DFT results

Formula; Space group; Functional; Average volume per atom [Å3/atom]
PdNiGe4; R-3m; DFT (r2SCAN); 17